Q: What does r2SCAN give for an O atom (bonded to 2 In, 1 Ga and 1 Zn; 3.25 Å from the defect) at interstitial H (charge +1; as a hydroxyl; nearest metals Zn at 2.2 Å, Zn at 2.4 Å, Zn at 2.7 Å, In at 2.7 Å and In at 2.9 Å) in amorphous form of InGaZnO4 (remark: such values missed their lab check; a learned potential made the glass)?
A: The electric quadrupole coupling constant C_Q of the O-17 nucleus is -2.69 MHz and the asymmetry parameter of the nuclear quadrupole interaction is 0.52.

Q: What does r2SCAN on r2SCAN+rVV10 geometries give for a surface Mo atom (bonded to 2 O and 10 Mo, and to O of the adsorbate; 1.1 Å below the adsorbate-free surface's top heavy atom) beside intact adsorbed CF3COOH on O(2×1)/Mo(110) with threefold-hollow adsorption at θ_O = 0.5 (0.89 nm⁻² coverage) (remark: at best metastable, as a reacted form is lower)?
A: The ground-state partial charge on Mo from Bader analysis is 0.71 e and the q_Bader(Mo) with the core hole (hole charge included) is 0.25 e.

Task: estimate the r2SCAN+rVV10 result for the band of the Hf-N stretch of N bonded to two C and Hf (mixed with the rock of CH3 bonded to C; skeletal bend at N bonded to two C and Hf; 2 modes per cell) at the reacting site after the step Hf(NEtMe)4 → Hf(NEtMe)3* + NEtMe* on adsorbate-free Si(100) with tilted dimers in a p(2×2) arrangement (slab model with a cell area of 1.2 nm²) (remark: the product may have lower forms).
Answer: position of the band's lowest-lying mode in the harmonic approximation 576 cm-1 and maximum harmonic wavenumber among the band's modes 584 cm-1

Task: estimate the r2SCAN+rVV10 result for the reaction O-H* + SiMe3(NMe2) → O-SiMe2(NMe2)* + CH4 (first ligand exchange) on α-cristobalite SiO2(101) with 4.9 single Si-OH groups per nm² (1.63 nm² simulation cell).
Answer: Si-O bond length of the newly formed bond in the product 1.66 angstrom

Q: What does PBEsol ΔSCF on r2SCAN+rVV10 geometries give for a P atom (bonded to 3 H, and to Ta of the surface) of intact adsorbed PH3 on bare cubic TaN(100), distorted (coverage 0.65 per nm²) (remark: its lab check passed, but had no case like this; the thin slab distorts; the surface is metastable, as it has a lower form; the slab is probably too thin, so it may be 0.4 eV off)?
A: The P 2p3/2 XPS peak position on a Fermi-referenced binding-energy scale calibrated with one measured line is 131.69 eV.

Task: estimate the r2SCAN result for the Σ5 (001) twist grain boundary in CsCl-type NiAl.
Answer: minimum Al-Al distance 2.53 angstrom, closest Al-Ni approach 2.36 angstrom and minimum Ni-Ni distance 2.47 angstrom

Q: What does RPBE on rescaled r2SCAN geometries give for a free-standing 1.27 nm diameter [111] nanowire of Al (Fm-3m) (55 atoms per repeat) (remark: not checked against measurements)?
A: The E − E_bulk per atom at 0 K is 0.297 eV/atom and the surface excess energy based on nominal area at 0 K is 0.92 J m-2.

Task: estimate the PBEsol result for La5Ni6In11 (Cmmm) (r2SCAN structure, axes c < a < b).
Answer: ρλ along the a axis at constant λ 66.3 ×10⁻¹⁶ Ω m², resistivity–mean free path product for transport along b, constant-λ approximation 66.5 ×10⁻¹⁶ Ω m², product of bulk resistivity and electron mean free path for current along c, with constant mean free path 21.3 ×10⁻¹⁶ Ω m² and ρλ (constant λ, from direction-averaged σ) 39.0 ×10⁻¹⁶ Ω m²

Task: estimate the LDA result for a stack of two identically oriented MoSe2 monolayers gliding from the AbA BcB to the AbA CaC arrangement (stacking sequence read from the bottom up, capital letters denote anions) (remark: the same calculation in r2SCAN+rVV10 missed its lab check).
Answer: shear domain wall width (Frenkel-Kontorova model) 3.47 nm

Task: estimate the LDA result for polar orthorhombic (Pca21) Hf0.5Zr0.5O2 with Ce on 12.5% of the cation sites ((111) film at 0% biaxial strain, one quasi-random Hf14Zr14Ce4O64 cell, single domain, axis 1 the long one and 3 along the polarization as counted from fluorite) (remark: not checked against measurements).
Answer: e33 -1.60 C m⁻², e31 -0.95 C m⁻², e32 -1.32 C m⁻², e15 -0.05 C m⁻² and e24 0.76 C m⁻²

Task: estimate the r2SCAN + defect scattering theory result for a Ni substitutional on Al in Al3Zr (I4/mmm, no. 139) (Al site (4e) in the ZrAl3-type structure) (remark: not checked against measurements).
Answer: direction-averaged residual resistivity per atomic percent in the dilute limit 15.5 μΩ cm per at.%, a-axis residual resistivity per atomic percent in the dilute limit 9.98 μΩ cm per at.% and out-of-plane (c-axis) residual resistivity per at.%, dilute limit 26.4 μΩ cm per at.%

Q: What does r2SCAN+rVV10 give for a single Nb atom adsorbed on Ru(0001) (remark: the program warned about an electronic state)?
A: The shortest adatom–Ru bond length at the saddle point of the hop with the lowest activation energy is 2.31 angstrom, the elevation above the unadsorbed surface's outermost atom at the activated state of the easiest hop is 1.82 angstrom, the Bader charge at the saddle point for the most favorable hop is 0.87 e and the magnitude of the adatom's Hirshfeld magnetic moment (spin only) at the easiest hop's transition state is 0.00 μB.

Task: estimate the ωB97M-V/C-PCM//B3LYP-D4 result for the oxidation by aqueous H2O2 of the Si–Si bond in silicon modeled as a SiH2(OH)–Si(OH)3 cluster (3 extra explicit H2O, [etchant] = 1 M, multistep oxidation, not the lowest path found) (remark: this method missed its lab check).
Answer: activation free energy at 25 °C (largest rise from the reactants or any earlier minimum) 92.2 kJ/mol

Q: What does PBE0-D3(BJ) give for the gas-phase reaction Al(CH3CH(CH2)CH3)2Br → Al(CH3CH(CH2)CH3)(CH3CHCH2)Br + CH3 (remark: not checked against measurements)?
A: The ΔrH(298 K) is 310.1 kJ/mol and the ΔrS(298 K, 1 bar) is 173 J/(mol K).

Task: estimate the r2SCAN+rVV10 result for bis(acetylacetonato)dicarbonylruthenium adsorbed on (0001) surface of β-Si3N4 with 6.0 OH and 6.0 NH groups per square nanometre (1.50 nm² periodic slab model) (remark: the slab has a lower form).
Answer: adsorption-induced change in cell dipole moment, positive with the positive end outward 0.74 e Å, zero-point energy correction to the adsorption energy 0.03 eV and adsorption entropy from harmonic vibrational frequencies at 250 °C and 1 bar -225 J/(mol K)

Q: What does PBEsol on r2SCAN+rVV10 geometries give for the 180° domain boundary on (11-20) in wurtzite Al0.583Mg0.208Ti0.208N (armchair polarity-inversion boundary, single sample of random alloy occupancy over 240 sites) (remark: not checked against measurements)?
A: The domain wall formation energy per unit area is 212 mJ/m² and the average barrier to domain-wall displacement by one step with the wall constrained to stay planar is 185 mJ/m².